First-principles data

compound & system & theory & result \\
\hline
the first transition state in the aqueous cleavage of the Si-O bond of Si(OH)3-OSiF3 (a cluster model of SiO2) by water (helped by H3PO4) & 3 further explicit waters, etchant at 1 mol/L, associative path; at this point: Si-O forms & ωB97M-V/SMD//B3LYP-D4 & Si-O Wiberg bond order (bond to the leaving group) 0.59; IAO charge on the central Si atom 1.92 e; q_IAO(leaving O) -1.03 e; WBI of the forming Si–O bond 0.20 \\
second transition state in the aqueous cleavage of the Si-O bond of Si(OH)3-OH by F⁻ & 3 further explicit waters, etchant at 1 mol/L, associative path; at this point: Si-O breaks and 2 H transfers & ωB97M-V/SMD//B3LYP-D4 & Si-O Wiberg bond order (bond to the leaving group) 0.28; IAO charge on the central Si atom 1.93 e; q_IAO(leaving O) -0.79 e \\
fifth transition state in the aqueous cleavage of the Si-O bond of SiF3-OSi(NH2)3 (a cluster model of silicon oxynitride) by water (helped by H3PO4) & 3 further explicit waters, etchant at 1 mol/L, associative path; at this point: H transfer & ωB97M-V/SMD//B3LYP-D4 & Si-O Wiberg bond order (bond to the leaving group) 0.38; IAO charge on the central Si atom 1.93 e; q_IAO(leaving O) -0.90 e \\
third transition state in the aqueous cleavage of the Si-O bond of Si(OH)3-OSiH3 (a cluster model of SiO2) by water & 6 further explicit waters, in pure water, associative path; at this point: Si-O breaks & ωB97M-V/SMD//B3LYP-D4 & Si-O Wiberg bond order (bond to the leaving group) 0.24; IAO charge on the central Si atom 1.90 e; q_IAO(leaving O) -0.86 e \\
the first intermediate in the aqueous cleavage of the Si-O bond of Si(OSi(OH)3)(OH)2-OSi(OH)3 (a cluster model of SiO2) by water & 3 further explicit waters, in pure water, associative path; at this point: adduct & ωB97M-V/SMD//B3LYP-D4 & Si-O Wiberg bond order (bond to the leaving group) 0.62; IAO charge on the central Si atom 1.87 e; q_IAO(leaving O) -1.02 e \\
first transition state in the aqueous cleavage of the Si-O bond of Si(OH)3-OB(OH)2 (a cluster model of borosilicate glass) by water (helped by H3PO4) & 3 further explicit waters, etchant at 1 mol/L, associative path; at this point: Si-O forms & ωB97M-V/SMD//B3LYP-D4 & Si-O Wiberg bond order (bond to the leaving group) 0.62; IAO charge on the central Si atom 1.91 e; q_IAO(leaving O) -0.87 e; WBI of the forming Si–O bond 0.22 \\
TS2 of the aqueous Si(OH)3-OSi(OH)3 + F⁻ reaction (Si–O cleavage, cluster model of SiO2) & 3 further explicit waters, etchant at 1 mol/L, associative path; at this point: Si-O breaks & ωB97M-V/SMD//B3LYP-D4 & Si-O Wiberg bond order (bond to the leaving group) 0.20; IAO charge on the central Si atom 1.94 e; q_IAO(leaving O) -1.07 e \\
first transition state in the aqueous cleavage of the Si-O bond of Si(OH)2(O⁻)-OSiH3 (a cluster model of SiO2 in an alkali) by HF with H3O⁺ & 3 further explicit waters, etchant at 1 mol/L, its parts already together, associative path; at this point: Si-F forms & ωB97M-V/SMD//B3LYP-D4 & Si-O Wiberg bond order (bond to the leaving group) 0.67; IAO charge on the central Si atom 1.92 e; q_IAO(leaving O) -1.03 e; WBI of the forming Si–F bond 0.19 \\
second transition state in the aqueous cleavage of the Si-O bond of Si(CH3)(OH)2-OSiH3 (a cluster model of a low-k organosilicate) by F⁻ & 3 further explicit waters, etchant at 1 mol/L, associative path; at this point: Si-O breaks & ωB97M-V/SMD//B3LYP-D4 & Si-O Wiberg bond order (bond to the leaving group) 0.22; IAO charge on the central Si atom 1.84 e; q_IAO(leaving O) -1.03 e \\
fourth transition state in the aqueous cleavage of the Si-O bond of SiF3-OB(OH)3⁻ (a cluster model of borosilicate glass) by HF with H3O⁺ & 3 further explicit waters, etchant at 1 mol/L, its parts already together, associative path; at this point: H transfer & ωB97M-V/SMD//B3LYP-D4 & Si-O Wiberg bond order (bond to the leaving group) 0.40; IAO charge on the central Si atom 1.99 e; q_IAO(leaving O) -0.73 e \\
second transition state in the aqueous cleavage of the Si-O bond of Si(CH3)2(OH)-OSi(OH)3 (a cluster model of a low-k organosilicate) by acid hydrolysis with H3O⁺ & 3 further explicit waters, etchant at 1 mol/L, associative path; at this point: Si-O breaks & ωB97M-V/SMD//B3LYP-D4 & Si-O Wiberg bond order (bond to the leaving group) 0.21; IAO charge on the central Si atom 1.66 e; q_IAO(leaving O) -0.88 e \\
second transition state in the aqueous cleavage of the Si-O bond of Si(C3H7)(OH)2-OSiH3 (a cluster model of a low-k film or a silane's monolayer) by water & 3 further explicit waters, in pure water, associative path; at this point: Si-O breaks and 2 H transfers & ωB97M-V/SMD//B3LYP-D4 & Si-O Wiberg bond order (bond to the leaving group) 0.46; IAO charge on the central Si atom 1.77 e; q_IAO(leaving O) -1.00 e \\
third intermediate in the aqueous cleavage of the Si-O bond of SiF2-O in the ring SiF2O(SiH2O) (a cluster model of strained SiO2) by HF & 3 further explicit waters, etchant at 1 mol/L, associative path; at this point: adduct & ωB97M-V/SMD//B3LYP-D4 & Si-O Wiberg bond order (bond to the leaving group) 0.33; IAO charge on the central Si atom 1.97 e; q_IAO(leaving O) -0.87 e \\
first transition state in the aqueous cleavage of the Si-O bond of SiF3-OSi(OH)3 (a cluster model of SiO2) by water (helped by NH4⁺) & 3 further explicit waters, etchant at 1 mol/L, associative path; at this point: Si-O forms & ωB97M-V/SMD//B3LYP-D4 & Si-O Wiberg bond order (bond to the leaving group) 0.75; IAO charge on the central Si atom 2.08 e; q_IAO(leaving O) -1.02 e; WBI of the forming Si–O bond 0.23 \\
third transition state in the aqueous cleavage of the Si-O bond of Si(OSiH3)2Cl-OSiH3 (a cluster model of SiO2) by water (helped by H3PO4) & 3 further explicit waters, etchant at 1 mol/L, associative path; at this point: 2 H transfers & ωB97M-V/SMD//B3LYP-D4 & Si-O Wiberg bond order (bond to the leaving group) 0.45; IAO charge on the central Si atom 1.76 e; q_IAO(leaving O) -0.92 e \\
fourth intermediate in the aqueous cleavage of the Si-O bond of SiF3-OSi(OH)3 (a cluster model of SiO2) by F⁻ with NH4⁺ & 3 further explicit waters, etchant at 1 mol/L, its parts already together, associative path; at this point: adduct & ωB97M-V/SMD//B3LYP-D4 & Si-O Wiberg bond order (bond to the leaving group) 0.31; IAO charge on the central Si atom 1.98 e; q_IAO(leaving O) -0.85 e \\